We ran DFT-LDA on a Sn atom occupying a Ga lattice site (Sn_Ga) in wurtzite gallium arsenide (1 in every 24 substituted) (remark: doubtful) and found that its substitution energy E_sub is 1.19 eV. We ran rev-vdW-DF2 on a Cl atom occupying an O lattice site (Cl_O) (site 2 of 5) in O5Pb2SnZn (space group P3m1, no. 156) (1 in every 20 substituted) and found that its substitution energy E_sub is 1.87 eV.